Computed values

compound; symmetry; system; method; remark; result
TaWGe2Si2; C2/m; -; PET-MAD-S 1.6 (machine-learned potential); -; K0 166 GPa
Al4Sb3As; P-43m; -; DFT-PBEsol; -; mh* (harmonic average over directions) 0.175 m0
BiNbC2; P63mc; at 1 GPa; PBE+D3(BJ); doubtful: the gap is so narrow that the bands may be inverted; mh* (harmonic average over directions) 0.327 m0
MnSe; R-3m; +2% biaxial strain in the (0001) plane, other dimensions held; DFT-HSE06; -; maximum site-projected spin moment 4.493 Bohr magnetons